DFT results

HSE06 ΔSCF on r2SCAN+rVV10 geometries predicts that the hydroxylated monoclinic ZrO2(-111) surface (4.5 bridging OH/nm²) (remark: its lab check passed, but had no case like this; its calibration, in a metal, may not carry over) has a core-level Zr 3d5/2 binding energy (interior line, about 5 Å deep, from the vacuum level, calibrated to one measured line) of 186.12 eV.